According to DFT-r2SCAN, Sc2Zn16Ge (space group R3m) has an electrons per atom (filled shells, Sc 3d) of 2.3, a band centre from the Fermi level (filled shells, Sc 3d) of -1.86 eV, an electrons per atom (filled shells, Zn 3d) of 10, a band centre from the Fermi level (filled shells, Zn 3d) of -8.05 eV, an electrons per atom (filled shells, Ge 4s) of 1.8 and a band centre from the Fermi level (filled shells, Ge 4s) of -8.86 eV.
According to DFT-r2SCAN, CoCaOS (space group P63mc) has a distance to the next valence band of its spin of 0.00 eV.
According to DFT-HSE06, Tutton salt K2Ni(SO4)2·6H2O has a sizes of the largest moments within atomic spheres (Ni) of 1.74 μB.
At the r2SCAN+U level, Mn3O4 (space group C2/m) shows an electron effective mass of 1.90 m_e.
At the DFT-r2SCAN level, CuScGe (space group Pnma) shows an interband ε2 (3 eV) of 14 and an interband ε2 (5 eV) of 9.2.
According to r2SCAN+U+rVV10, MoCl3 (space group P-31c) has an electrons per atom (filled shells, Mo 4d) of 4.5, a band centre from the valence band top (filled shells, Mo 4d) of -2.55 eV, an electrons per atom (filled shells, Cl 3p) of 5.4 and a band centre from the valence band top (filled shells, Cl 3p) of -2.48 eV.
According to DFT-r2SCAN, Ga6InY12 (space group Im-3) has a wavelength (dip in reflectance) of 720 nm and a reflectance (dip in reflectance) of 53 %.
According to DFT-r2SCAN, MnHf2 (space group C2/m) has a mean Bader basin volume (Hf) of 19.5 Å³ and a mean Bader basin volume (Mn) of 20.3 Å³.